{"compound": "bcc tungsten (110) surface beneath a thin TiN film quenched from the melt", "system": "layer atom density 44 per nm², sample mean (N = 2), simulation cell area 114 Å²", "method": "r2SCAN meta-GGA", "remark": "a learned potential made the layer", "mean length of the W–N bonds joining the added atoms to the substrate [Å]": 2.15, "mean length of the W–Ti bonds joining the added atoms to the substrate [Å]": 3.03}